Computed values

GW (G0W0@HSE06) predicts that Zn₂MgSSe₂ [P3m1] has a computed smallest valence-to-conduction band gap at the same k-point of 1.815 eV.
PBEsol+SOC gives YCr2Si2 [I4/mmm] a density of electronic states g(E) within roughly 0.2 eV on either side of the Fermi level of 0.440 states/eV per atom, a highest spin moment of any atom of 1.852 Bohr magnetons and a largest magnitude of the atomic orbital moment μL of 0.010 Bohr magnetons.
PET-OMAD-S (machine-learned potential) gives Au₂MgSiSe₄ [I-42m] a V/N of 24.3 Å3/atom.
PBEsol predicts that Ta₂Li₂SeTe₃ [P3m1] has a V/N of 20.8 Å3/atom.